Compound  Symmetry  System  Method  Remark  Average electron effective mass [m0]
double half-Heusler Ti2Ni2InSb  -  -  GGA-PBEsol  doubtful  0.70
CsCaSbBr6  P312, #149  -  HSE  -  1.15
MgLa2HfO6  R-3, #148  -  vdW-DF-C09  -  2.28
Ge3Se2O4  P1, #1  -  GGA-PBEsol  -  0.32
HfGeO4 (hafnium germanate)  P21212, #18  -  GGA-PBEsol  -  0.43
BaAl2S4 (barium aluminum sulfide)  I422, #97  -  r²SCAN  -  0.64
HfZrS2Se2  Pm  sheet, 1 layer  GLLB-SC  doubtful  0.48
MgCu2SiTeS3  Pmn21, #31  -  GGA-PBEsol  -  0.21
BaTaSbO6  P312, #149  -  TM  -  0.55
ordered K0.25Na0.75NbO3  Im-3m, #229  -  GGA-PBEsol  doubtful  0.38
ordered GeS0.25Se0.75  Cmc21, #36  free-standing 2D crystal, 2 monolayers  HLE16  -  0.24
Sr2BiSbO2S3  Cm, #8  -  BLYP  -  0.39
ordered Si0.25Ge0.75S2  I-42m, #121  -  r2SCAN+D3(BJ)  -  0.34
Zn3Cd5SeTe7  Pmm2  -  GGA-PBEsol  -  0.06
ordered W0.2Mo0.8Se2  Cm, #8  free-standing 2D crystal, 1L  r2SCAN+SOC  -  0.44
Sc2CF2  P-3m1, #164  -  rVV10  -  0.63
MoTe2 (molybdenum(IV) telluride)  P-6m2, #187  -  EV93  doubtful  0.90
Rb2MgFeH6  P-3m1, #164  -  AM05  -  1.53
H3OBr  R3m  sheet, 3 layers  DFT-LDA  -  0.45
ordered Cs0.25Rb0.75AuO  Imm2, #44  -  r²SCAN  -  0.37
CsTaP2O8  C2/m, #12  -  mTASK  -  1.20
MgAg2GeS4  I-4, #82  -  r²SCAN  -  0.22
MgPSe3  R-3, #148  -  rVV10  doubtful: two programs disagree under rVV10  0.58
ordered HfPtS1.5Se2.5  Cm, #8  -  optB88-vdW  doubtful  0.36